Al2 Dy1 La5 (P2₁/m) / r2SCAN / logarithmic average phonon frequency ω_log in r2SCAN: 7.7 meV / London magnetic penetration depth of the defect-free crystal from r2SCAN: 143 nm / superconducting coherence length in the clean limit: 33 nm / relative spread of the superconducting gap Δk across the Fermi surface in r2SCAN: 22 % / r2SCAN product λ⟨ω²⟩ of EPC constant and mean square phonon frequency: 90 meV²
Ir2 Lu1 Si2 (P4/nmm) / r2SCAN / logarithmic average phonon frequency ω_log in r2SCAN: 10.9 meV / London magnetic penetration depth of the defect-free crystal from r2SCAN: 62 nm / ξ0 (clean limit, r2SCAN): 153 nm / relative spread of the superconducting gap Δk across the Fermi surface in r2SCAN: 40 % / r2SCAN product λ⟨ω²⟩ of EPC constant and mean square phonon frequency: 244 meV²
Nb2 Se1 (P4/nmm) / r2SCAN / logarithmic average phonon frequency ω_log in r2SCAN: 12.0 meV / London magnetic penetration depth of the defect-free crystal from r2SCAN: 94 nm / ξ0 (clean limit, r2SCAN): 32 nm / relative spread of the superconducting gap Δk across the Fermi surface in r2SCAN: 66 % / r2SCAN product λ⟨ω²⟩ of EPC constant and mean square phonon frequency: 237 meV²
Au1 Pb1 Tl1 (F4̄3m) / r2SCAN / logarithmic average phonon frequency ω_log in r2SCAN: 4.9 meV / London magnetic penetration depth of the defect-free crystal from r2SCAN: 37 nm / ξ0 (clean limit, r2SCAN): 363 nm / relative spread of the superconducting gap Δk across the Fermi surface in r2SCAN: 11 % / r2SCAN product λ⟨ω²⟩ of EPC constant and mean square phonon frequency: 33 meV²
Ba1 Nb4 O6 (P4/mmm) / r2SCAN / logarithmic average phonon frequency ω_log in r2SCAN: 29.5 meV / product λ⟨ω²⟩ of EPC constant and mean square phonon frequency: 352 meV²
Ga1 Sn1 Sr2 (Amm2) / r2SCAN / logarithmic average phonon frequency ω_log in r2SCAN: 10.5 meV / r2SCAN product λ⟨ω²⟩ of EPC constant and mean square phonon frequency: 29 meV²
rocksalt zirconium nitride / r2SCAN / logarithmic average phonon frequency ω_log in r2SCAN: 29.4 meV / London magnetic penetration depth of the defect-free crystal from r2SCAN: 30 nm / ξ0 (clean limit, r2SCAN): 56 nm / relative spread of the superconducting gap Δk across the Fermi surface in r2SCAN: 46 % / r2SCAN product λ⟨ω²⟩ of EPC constant and mean square phonon frequency: 1221 meV²
AcRu2In2B (P4/mmm) / r2SCAN / logarithmic average phonon frequency ω_log in r2SCAN: 13.1 meV / product λ⟨ω²⟩ of EPC constant and mean square phonon frequency: 67 meV²